Computed values

Q: What does DFT (PBEsol) give for neutral C at an interstitial site (C$_{\mathrm{i}}$) in Ir1 Nb3 in Pm$\bar{3}$n, cubic (supercell size: 32 atoms)?
A: The average DOS within approximately ±0.4 eV of the Fermi level is 0.778 states/eV per atom.

Task: estimate the r²SCAN+rVV10 result for ReSSe in R3m.
Answer: average DOS within approximately ±0.4 eV of the Fermi level 0.645 states/eV per atom

Task: estimate the revTPSS result for a neutral As vacancy in tetragonal Fe2As in P4/nmm (24-atom cell).
Answer: average DOS within approximately ±0.4 eV of the Fermi level 0.835 states/eV per atom, spin polarisation in the vicinity of the Fermi level -39.86 %, total spin magnetic moment of the cell 30.74 Bohr magnetons and maximum local spin moment 2.692 Bohr magnetons

Q: What does DFT (PBEsol) give for P at the Ge position (P$_{\mathrm{Ge}}$) (next to 2 Ge and 2 Sn) in Ge1 Sn1 in Pm, monoclinic (with 6.25% phosphorus)?
A: The average DOS within approximately ±0.4 eV of the Fermi level is 0.133 states/eV per atom.

Task: estimate the revPBE result for Co1 Fe3 Ni4 Pd4 in Pmm2, orthorhombic.
Answer: average DOS within approximately ±0.4 eV of the Fermi level 0.785 states/eV per atom, spin polarisation in the vicinity of the Fermi level -62.19 % and maximum local spin moment 3.083 Bohr magnetons

Q: What does r2SCAN meta-GGA give for Cu at the Ir position (Cu$_{\mathrm{Ir}}$) in Ir1 Ru5 in R32, rhombohedral (1-in-4 replacement)?
A: The average DOS within approximately ±0.4 eV of the Fermi level is 0.845 states/eV per atom.

Task: estimate the DFT-LDA result for a neutral La vacancy (V$_{\mathrm{La}}$) (5-fold site) in a sheet of Br1 C2 I1 La2 (supercell size: 24 atoms).
Answer: average DOS within approximately ±0.4 eV of the Fermi level 0.261 states/eV per atom

Task: estimate the r2SCAN meta-GGA result for Al at the Pb position (Al$_{\mathrm{Pb}}$) in Ge1 Pb2 Si5 in Cmm2, orthorhombic (with 25% aluminum).
Answer: average DOS within approximately ±0.4 eV of the Fermi level 0.185 states/eV per atom